[r2SCAN] BaAu4Sn4 in C2/m: spectral reflectance R(λ) at 450 nm = 56 %, spectral reflectance R(λ) at 550 nm = 62 %, spectral reflectance R(λ) at 633 nm = 63 %, spectral reflectance R(λ) at 650 nm = 64 %
[r2SCAN] Sc2PdZn3 in Fmmm: spectral reflectance R(λ) at 450 nm = 49 %, spectral reflectance R(λ) at 550 nm = 51 %, spectral reflectance R(λ) at 633 nm = 62 %, spectral reflectance R(λ) at 650 nm = 65 %
[r2SCAN] Nb2W in I4/mmm, no. 139: spectral reflectance R(λ) at 450 nm = 56 %, spectral reflectance R(λ) at 550 nm = 57 %, spectral reflectance R(λ) at 633 nm = 58 %, spectral reflectance R(λ) at 650 nm = 59 %
[r2SCAN] Ba3Pt3Ga8 in Immm, no. 71: spectral reflectance R(λ) at 450 nm = 49 %, spectral reflectance R(λ) at 550 nm = 56 %, spectral reflectance R(λ) at 633 nm = 57 %, spectral reflectance R(λ) at 650 nm = 56 %
[r2SCAN] Hf4Zn2CN in P-3m1, no. 164: spectral reflectance R(λ) at 450 nm = 44 %, spectral reflectance R(λ) at 550 nm = 46 %, spectral reflectance R(λ) at 633 nm = 50 %, spectral reflectance R(λ) at 650 nm = 49 %
[r2SCAN] CaPt2InGe in P4/nmm, no. 129: spectral reflectance R(λ) at 450 nm = 41 %, spectral reflectance R(λ) at 550 nm = 61 %, spectral reflectance R(λ) at 633 nm = 66 %, spectral reflectance R(λ) at 650 nm = 64 %
[r2SCAN] TiNbMo in Fmm2, no. 42: spectral reflectance R(λ) at 450 nm = 55 %, spectral reflectance R(λ) at 550 nm = 59 %, spectral reflectance R(λ) at 633 nm = 61 %, spectral reflectance R(λ) at 650 nm = 62 %
[r2SCAN+rVV10] SrGeBi in Cmcm: spectral reflectance R(λ) at 450 nm = 46 %, spectral reflectance R(λ) at 550 nm = 46 %, spectral reflectance R(λ) at 633 nm = 54 %, spectral reflectance R(λ) at 650 nm = 55 %
[r2SCAN] Hf2TaRu5B2 in P4/mbm, no. 127: spectral reflectance R(λ) at 450 nm = 56 %, spectral reflectance R(λ) at 550 nm = 54 %, spectral reflectance R(λ) at 633 nm = 54 %, spectral reflectance R(λ) at 650 nm = 54 %
[r2SCAN] Sc2Ag3Zn4 in P-3m1, no. 164: spectral reflectance R(λ) at 450 nm = 44 %, spectral reflectance R(λ) at 550 nm = 54 %, spectral reflectance R(λ) at 633 nm = 57 %, spectral reflectance R(λ) at 650 nm = 59 %
[r2SCAN] La2HfCo in Pnma, no. 62: spectral reflectance R(λ) at 450 nm = 63 %, spectral reflectance R(λ) at 550 nm = 60 %, spectral reflectance R(λ) at 633 nm = 62 %, spectral reflectance R(λ) at 650 nm = 63 %
[r2SCAN+rVV10] Y2PI2 in P-3m1, no. 164: spectral reflectance R(λ) at 450 nm = 34 %, spectral reflectance R(λ) at 550 nm = 23 %, spectral reflectance R(λ) at 633 nm = 15 %, spectral reflectance R(λ) at 650 nm = 14 %
[r2SCAN] Rb in I4_1/amd, no. 141: spectral reflectance R(λ) at 450 nm = 74 %, spectral reflectance R(λ) at 550 nm = 82 %, spectral reflectance R(λ) at 633 nm = 85 %, spectral reflectance R(λ) at 650 nm = 86 %
[r2SCAN] MgPdPt4 in P2_1/m, no. 11: spectral reflectance R(λ) at 450 nm = 60 %, spectral reflectance R(λ) at 550 nm = 67 %, spectral reflectance R(λ) at 633 nm = 71 %, spectral reflectance R(λ) at 650 nm = 72 %
[r2SCAN] LaSi2 in C2/m, no. 12: spectral reflectance R(λ) at 450 nm = 45 %, spectral reflectance R(λ) at 550 nm = 47 %, spectral reflectance R(λ) at 633 nm = 46 %, spectral reflectance R(λ) at 650 nm = 46 %
[r2SCAN] BaZn3As3 in Pm-3n, no. 223: spectral reflectance R(λ) at 450 nm = 39 %, spectral reflectance R(λ) at 550 nm = 29 %, spectral reflectance R(λ) at 633 nm = 25 %, spectral reflectance R(λ) at 650 nm = 24 %
[r2SCAN] Sc2CO in R-3m: spectral reflectance R(λ) at 450 nm = 33 %, spectral reflectance R(λ) at 550 nm = 34 %, spectral reflectance R(λ) at 633 nm = 33 %, spectral reflectance R(λ) at 650 nm = 33 %
[r2SCAN] ordered Sr0.5Ca0.5Ir2 in F-43m, no. 216: spectral reflectance R(λ) at 450 nm = 69 %, spectral reflectance R(λ) at 550 nm = 73 %, spectral reflectance R(λ) at 633 nm = 70 %, spectral reflectance R(λ) at 650 nm = 71 %
[r2SCAN] La2MgAl in Imm2: spectral reflectance R(λ) at 450 nm = 58 %, spectral reflectance R(λ) at 550 nm = 64 %, spectral reflectance R(λ) at 633 nm = 66 %, spectral reflectance R(λ) at 650 nm = 65 %
[r2SCAN] La2Pd4ZnGe3 in P-4m2: spectral reflectance R(λ) at 450 nm = 41 %, spectral reflectance R(λ) at 550 nm = 48 %, spectral reflectance R(λ) at 633 nm = 53 %, spectral reflectance R(λ) at 650 nm = 54 %
[r2SCAN] Ti2MoNi in Fm-3m, no. 225: spectral reflectance R(λ) at 450 nm = 62 %, spectral reflectance R(λ) at 550 nm = 52 %, spectral reflectance R(λ) at 633 nm = 58 %, spectral reflectance R(λ) at 650 nm = 59 %
[r2SCAN] YbCuW2O8 in P2/c, no. 13: spectral reflectance R(λ) at 450 nm = 24 %, spectral reflectance R(λ) at 550 nm = 22 %, spectral reflectance R(λ) at 633 nm = 20 %, spectral reflectance R(λ) at 650 nm = 20 %
[r2SCAN] CaMg2PtAl3Ge2 in Amm2, no. 38: spectral reflectance R(λ) at 450 nm = 54 %, spectral reflectance R(λ) at 550 nm = 56 %, spectral reflectance R(λ) at 633 nm = 54 %, spectral reflectance R(λ) at 650 nm = 53 %
[r2SCAN] Hf2PtAu3 in P4mm, no. 99: spectral reflectance R(λ) at 450 nm = 50 %, spectral reflectance R(λ) at 550 nm = 46 %, spectral reflectance R(λ) at 633 nm = 42 %, spectral reflectance R(λ) at 650 nm = 42 %
[r2SCAN] Y2NiAu3Ga4 in P-4m2: spectral reflectance R(λ) at 450 nm = 48 %, spectral reflectance R(λ) at 550 nm = 53 %, spectral reflectance R(λ) at 633 nm = 57 %, spectral reflectance R(λ) at 650 nm = 58 %
[r2SCAN] MgMnRu2 in P4/mmm: spectral reflectance R(λ) at 450 nm = 60 %, spectral reflectance R(λ) at 550 nm = 63 %, spectral reflectance R(λ) at 633 nm = 62 %, spectral reflectance R(λ) at 650 nm = 60 %
[r2SCAN] SrLa3Ge8 in P-4m2, no. 115: spectral reflectance R(λ) at 450 nm = 48 %, spectral reflectance R(λ) at 550 nm = 51 %, spectral reflectance R(λ) at 633 nm = 58 %, spectral reflectance R(λ) at 650 nm = 58 %
[r2SCAN+rVV10] CuAs2Se in P3m1: spectral reflectance R(λ) at 450 nm = 36 %, spectral reflectance R(λ) at 550 nm = 39 %, spectral reflectance R(λ) at 633 nm = 37 %, spectral reflectance R(λ) at 650 nm = 38 %
[r2SCAN] GdPt4In in F-43m, no. 216: spectral reflectance R(λ) at 450 nm = 56 %, spectral reflectance R(λ) at 550 nm = 60 %, spectral reflectance R(λ) at 633 nm = 55 %, spectral reflectance R(λ) at 650 nm = 55 %
[r2SCAN] Sc5Mg2RuIr2 in P4/mbm, no. 127: spectral reflectance R(λ) at 450 nm = 48 %, spectral reflectance R(λ) at 550 nm = 52 %, spectral reflectance R(λ) at 633 nm = 58 %, spectral reflectance R(λ) at 650 nm = 59 %
[r2SCAN] Zr2Cu4Zn5 in Fmmm, no. 69: spectral reflectance R(λ) at 450 nm = 52 %, spectral reflectance R(λ) at 550 nm = 62 %, spectral reflectance R(λ) at 633 nm = 64 %, spectral reflectance R(λ) at 650 nm = 64 %
[r2SCAN] Hf2CoB2 in Cmmm: spectral reflectance R(λ) at 450 nm = 46 %, spectral reflectance R(λ) at 550 nm = 42 %, spectral reflectance R(λ) at 633 nm = 41 %, spectral reflectance R(λ) at 650 nm = 41 %